Simulation summary

We ran r2SCAN+D3(BJ) on SnSi$_3$C$_2$Ge$_2$ in P3m1, trigonal and found that its density of states within about 0.4 eV of the Fermi level is 0.099 states/eV per atom.

We ran r2SCAN meta-GGA on the neutral oxygen interstitial (O$_{i}$) in Sr$_2$Au$_2$Al in Fdd2, orthorhombic (30 atoms per supercell) and found that its density of states within about 0.4 eV of the Fermi level is 0.482 states/eV per atom.

When a neutral gold antisite on the palladium site (AuPd) in Ca$_4$Pd$_2$Au in R$\bar{3}$m, rhombohedral (28 atoms per supercell) is calculated with DFT (PBEsol), the density of states within about 0.4 eV of the Fermi level is 0.536 states/eV per atom.

We ran DFT-LDA on Cu$_2$SiTe$_4$ in P$\bar{4}$2m, tetragonal and found that its density of states within about 0.4 eV of the Fermi level is 0.653 states/eV per atom.

When Hf$_3$S$_3$Se$_2$Te in P3m1, trigonal is calculated with r2SCAN+rVV10 (remark: doubtful), the density of states within about 0.4 eV of the Fermi level is 0.155 states/eV per atom.

We ran HSEsol on a neutral copper antisite on the titanium site (CuTi) in Ti$_2$Cu$_3$Al$_3$ in Pmmm, orthorhombic (32 atoms per supercell) and found that its density of states within about 0.4 eV of the Fermi level is 0.479 states/eV per atom.

When a neutral aluminum vacancy (VAl) (next to 6 Al and 6 Ti) in Ti$_4$Al$_5$ in I4/mmm, tetragonal (27 atoms per supercell) is calculated with mBEEF, the density of states within about 0.4 eV of the Fermi level is 0.731 states/eV per atom.

We ran HISS on a germanium-on-gallium substitution (GeGa) (8-fold site) in SrLaGa$_2$ in P$\bar{1}$, triclinic (1/16 substitution) and found that its density of states within about 0.4 eV of the Fermi level is 0.483 states/eV per atom.

When a magnesium-on-calcium substitution (MgCa) (next to 8 Au, 4 Bi and 2 Ca) in Ca$_2$Au$_3$Bi in P6/mmm, hexagonal (12.5% Mg substitution) is calculated with DFT (PBEsol) (remark: doubtful), the density of states within about 0.4 eV of the Fermi level is 0.376 states/eV per atom.

When P_O (next to 2 Hf and 1 Nb) in HfNbO₄ in No. 113 (site fraction 1/16) is calculated with DFT (PBEsol), the density of states within about 0.4 eV of the Fermi level is 0.459 states/eV per atom.

We ran vdW-DF-C09 on a neutral molybdenum antisite on the silicon site (MoSi) in TiMoSi in Pnma, orthorhombic (24 atoms per supercell) and found that its density of states within about 0.4 eV of the Fermi level is 0.643 states/eV per atom.

When MgLa$_2$Zn$_3$Al$_4$ in P$\bar{4}$m2, tetragonal is calculated with HSE12s, the density of states within about 0.4 eV of the Fermi level is 0.274 states/eV per atom.

We ran optB88-vdW on Ti6TeSe in Pm-3 and found that its density of states within about 0.4 eV of the Fermi level is 1.371 states/eV per atom, its highest zone-centre vibration of the computed cell is 287.1 cm⁻¹ and its energy of mixing from Ti3Te and Ti3Se in the Pm-3n structure is 13.86 meV/atom.

We ran HSEsol on a neutral palladium vacancy (VPd) (next to 11 Pd and 1 Rh) in RhPd$_8$ in I4/mmm, tetragonal (27 atoms per supercell) and found that its density of states within about 0.4 eV of the Fermi level is 1.220 states/eV per atom.

We ran r2SCAN meta-GGA on a neutral aluminum antisite on the titanium site (AlTi) in Ti$_2$Co$_3$Al in P4/mmm, tetragonal (24 atoms per supercell) and found that its density of states within about 0.4 eV of the Fermi level is 0.383 states/eV per atom, its spin polarisation near the Fermi level is 69.21 %, its net spin moment of the cell is 7.578 μB and its largest spin moment on one atom is 1.239 μB.

We ran DFT-LDA on Fe substituting for Mn in YMn6Sn6 in P6/mmm (1 in 18) and found that its density of states within about 0.4 eV of the Fermi level is 0.813 states/eV per atom, its spin polarisation near the Fermi level is -34.22 %, its net spin moment of the cell is 54.19 μB and its largest spin moment on one atom is 3.471 μB.

When Zr$_2$Nb$_2$CN in P4mm, tetragonal is calculated with DFT-LDA, the density of states within about 0.4 eV of the Fermi level is 0.717 states/eV per atom.

We ran DFT (PBEsol) on YZn$_2$Ga$_2$ in Fmmm, orthorhombic and found that its density of states within about 0.4 eV of the Fermi level is 0.258 states/eV per atom.

We ran DFT-LDA on a neutral S-on-Te antisite (site 2 of 3) in Nb2W2S5Te3 in P3m1 (36-atom cell) and found that its density of states within about 0.4 eV of the Fermi level is 0.453 states/eV per atom.

When Hf substituting for Ti (6-fold site) in Ti4C3Ge in P63/mmc (12.5% Hf) is calculated with r2SCAN+SOC, the density of states within about 0.4 eV of the Fermi level is 0.273 states/eV per atom.

We ran HSE12 on Ti$_3$RuCu$_2$ in P4/mmm, tetragonal and found that its density of states within about 0.4 eV of the Fermi level is 0.424 states/eV per atom, its spin polarisation near the Fermi level is -21.11 % and its largest spin moment on one atom is 1.113 μB.

We ran HSE06 hybrid DFT on a germanium-on-arsenic substitution (GeAs) in CuAsSe in Pnma, orthorhombic (1/8 substitution) and found that its density of states within about 0.4 eV of the Fermi level is 0.153 states/eV per atom.

We ran DFT (PBEsol) on a copper-on-silver substitution (CuAg) in NbAgIn$_2$ in P4/mmm, tetragonal (1/8 substitution) and found that its density of states within about 0.4 eV of the Fermi level is 0.389 states/eV per atom.

When Co substituting for Pd in LaPdAl11 in C2/m (1 in 4) is calculated with r2SCAN meta-GGA, the density of states within about 0.4 eV of the Fermi level is 0.415 states/eV per atom.

We ran MS-B86bl on Nb3In in Pm-3n and found that its density of states within about 0.4 eV of the Fermi level is 1.293 states/eV per atom.

We ran HSE06+D3(BJ) on a rhodium-on-titanium substitution (RhTi) in ZrTiSe$_4$ in P2/m, monoclinic (25% Rh substitution) and found that its density of states within about 0.4 eV of the Fermi level is 0.176 states/eV per atom.

We ran r2SCAN+D3(BJ) on SnGe$_4$C in I$\bar{4}$m2, tetragonal and found that its density of states within about 0.4 eV of the Fermi level is 0.177 states/eV per atom.

We ran vdW-DF2 on Sn substituting for Ge in Mg3IrGa3Ge2 in P31m (1 in 6) and found that its density of states within about 0.4 eV of the Fermi level is 0.333 states/eV per atom.

When NbPtSi in Pnma is calculated with optB88-vdW, the density of states within about 0.4 eV of the Fermi level is 0.574 states/eV per atom.

We ran r2SCAN meta-GGA on a neutral iodine vacancy (VI) in AgCu$_2$I$_4$ in P$\bar{4}$2m, tetragonal (28 atoms per supercell) and found that its density of states within about 0.4 eV of the Fermi level is 0.698 states/eV per atom.

When Ir$_2$NiO$_6$ in P4$_2$/mnm, tetragonal is calculated with DFT (PBEsol), the density of states within about 0.4 eV of the Fermi level is 0.573 states/eV per atom, the spin polarisation near the Fermi level is 17.43 % and the largest spin moment on one atom is 0.995 μB.

When a cadmium-on-gold substitution (CdAu) in Ca$_2$Pd$_3$AuSi$_4$ in P$\bar{4}$m2, tetragonal (1/4 substitution) is calculated with rVV10, the density of states within about 0.4 eV of the Fermi level is 0.465 states/eV per atom.